DFT results

## La2Co2Al in Immm
MACE-MPA-0 (machine-learned potential) results
remark: doubtful: it relaxed to a cell whose proportions differ from the given one's by over 8%
average volume per atom: 20.6 Å³/atom

## BaMg2Ag2 in I4/mmm
hybrid DFT (HSE06) results
average volume per atom: 27.4 Å³/atom